Computed values

r2SCAN run on KSrRu4P4 (Cmmm, orthorhombic) finished: ρ = 5.74 g/cm3, energy above the convex hull of competing phases = 2 meV per atom, crystal binding energy relative to isolated atoms = 5.03 eV per atom, N(EF) = 0.31 per eV per atom
r2SCAN run on In2TeO6 (P321, trigonal) finished: ρ = 6.76 g/cm3, energy above the convex hull of competing phases = -96 meV per atom, crystal binding energy relative to isolated atoms = 4.26 eV per atom
r2SCAN run on Sr2SiS4 (P21/m, monoclinic) finished: ρ = 3.19 g/cm3, crystal binding energy relative to isolated atoms = 4.69 eV per atom; vs experiment: density 3.18 g/cm³ (monoclinic, direct density measurement)
r2SCAN run on CaPrMg4 (P4/nmm, tetragonal) finished: ρ = 2.81 g/cm3, energy above the convex hull of competing phases = 39 meV per atom, N(EF) = 0.63 per eV per atom
r2SCAN run on CaZnO2 (Pnma, orthorhombic) finished: ρ = 4.80 g/cm3, energy above the convex hull of competing phases = 34 meV per atom, crystal binding energy relative to isolated atoms = 4.70 eV per atom
r2SCAN run on Ti2MoSb2 (I4/mmm, tetragonal) finished: ρ = 6.80 g/cm3, energy above the convex hull of competing phases = 147 meV per atom, crystal binding energy relative to isolated atoms = 4.32 eV per atom, N(EF) = 0.63 per eV per atom
r2SCAN run on pyrite-type PtP2 finished: ρ = 9.10 g/cm3, energy above the convex hull of competing phases = -352 meV per atom, crystal binding energy relative to isolated atoms = 4.94 eV per atom; vs experiment: density 9.25 g/cm³ (pyrite type, 298 K)
PBE run on B2 TaRu finished: ρ = 14.65 g/cm3, energy above the convex hull of competing phases = 35 meV per atom, crystal binding energy relative to isolated atoms = 7.72 eV per atom, N(EF) = 1.74 per eV per atom; vs experiment: TaRu (L1_0, P4/mmm): density 14.83 g/cm³
r2SCAN run on TlAlCr2O8 (C2/m, monoclinic) finished: ρ = 4.29 g/cm3, energy above the convex hull of competing phases = -40 meV per atom, crystal binding energy relative to isolated atoms = 5.00 eV per atom
r2SCAN run on ReIr (Pmma) finished: ρ = 21.98 g/cm3, crystal binding energy relative to isolated atoms = 7.65 eV per atom, N(EF) = 0.45 per eV per atom
r2SCAN run on SrZnCl4 (I41/a, tetragonal) finished: ρ = 3.21 g/cm3, energy above the convex hull of competing phases = -7 meV per atom, crystal binding energy relative to isolated atoms = 3.53 eV per atom
r2SCAN run on MgRhP (Pnma, orthorhombic) finished: ρ = 5.94 g/cm3, energy above the convex hull of competing phases = 16 meV per atom, crystal binding energy relative to isolated atoms = 4.31 eV per atom, N(EF) = 0.38 per eV per atom
r2SCAN run on NbPS (Immm, orthorhombic) finished: ρ = 5.28 g/cm3, energy above the convex hull of competing phases = 42 meV per atom, crystal binding energy relative to isolated atoms = 5.22 eV per atom, N(EF) = 0.46 per eV per atom; vs experiment: density 5.29 g/cm³ (powder)
r²SCAN+rVV10 run on Mg3MoO6 (R3) finished: ρ = 4.24 g/cm3, crystal binding energy relative to isolated atoms = 5.54 eV per atom
r2SCAN run on ScRuGa3 (Pm-3m, cubic) finished: ρ = 7.36 g/cm3, energy above the convex hull of competing phases = -30 meV per atom, crystal binding energy relative to isolated atoms = 4.38 eV per atom, N(EF) = 0.30 per eV per atom
r²SCAN+rVV10 run on Pd3Pb4 (P-3m1, trigonal) finished: ρ = 11.68 g/cm3, crystal binding energy relative to isolated atoms = 3.87 eV per atom, N(EF) = 0.387 per eV per atom
r2SCAN run on BaRh2B2 (I4/mmm, tetragonal) finished: ρ = 6.93 g/cm3, crystal binding energy relative to isolated atoms = 5.64 eV per atom, N(EF) = 0.22 per eV per atom
r2SCAN run on KGaF4 (P4/mmm, tetragonal) finished: ρ = 3.42 g/cm3, crystal binding energy relative to isolated atoms = 4.18 eV per atom
BEEF-vdW run on YCrB4-type ErAlB4 finished: ρ = 6.55 g/cm3, N(EF) = 0.10 per eV per atom
r²SCAN+rVV10 run on AuPbSn (P63mc, hexagonal) finished: ρ = 11.17 g/cm3, crystal binding energy relative to isolated atoms = 3.51 eV per atom, N(EF) = 0.453 per eV per atom
r2SCAN run on AcIr2As (P6222, hexagonal) finished: ρ = 13.70 g/cm3, energy above the convex hull of competing phases = 83 meV per atom, crystal binding energy relative to isolated atoms = 5.97 eV per atom, N(EF) = 0.32 per eV per atom
r²SCAN+rVV10 run on KAs2F7 (P21/c, monoclinic) finished: ρ = 3.48 g/cm3, energy above the convex hull of competing phases = -3 meV per atom, crystal binding energy relative to isolated atoms = 3.82 eV per atom
r2SCAN run on ZrWRu2P2 (P21/m, monoclinic) finished: ρ = 10.44 g/cm3, energy above the convex hull of competing phases = 43 meV per atom, crystal binding energy relative to isolated atoms = 6.29 eV per atom, N(EF) = 0.44 per eV per atom
r²SCAN+rVV10 run on tetragonal TiH2 finished: ρ = 3.91 g/cm3, energy above the convex hull of competing phases = -70 meV per atom, crystal binding energy relative to isolated atoms = 3.76 eV per atom, N(EF) = 0.28 per eV per atom; vs experiment: density 3.9 g/cm³ (tetragonal); TiH2 (phase not stated): cohesive energy 3.59 eV per atom